First-principles data

Task: estimate the B3LYP-D4/C-PCM result for the first intermediate in the aqueous cleavage of the In-O bond of In(OH)2(H2O)-OSi(OH)3 (a cluster model of a silicate of In) by HF2⁻ (3 further explicit waters, etchant at 1 mol/L, a path on which the metal first binds the new group; at this point: with the bond whole and a new group other than water on the metal).
Answer: interatomic distance r(In-O) for the bond to the departing group 2.133 Å, In–F distance to the incoming group 2.075 Å and angle subtended at the central atom by the added group and the leaving group 170 degrees